Computed values

| Formula | Space group | Case | Functional | Result |
|---|---|---|---|---|
| Au3TaTe4 | P-43m | - | PET-OMAD-S (machine-learned potential) | VRH shear modulus G 13.94 GPa; Young's modulus E in the Hill approximation 35.19 GPa; stiffness matrix element C11 44.01 GPa; stiffness matrix element C12 15.02 GPa; stiffness matrix element C44 13.58 GPa; Poisson's ratio ν_H in the Hill approximation 0.262 |
| Pt2Mo-type MoNi₂ | No. 71 | -4.5% biaxial strain in the (001) plane | GGA-PBEsol | volume 11.3 Å³ per atom |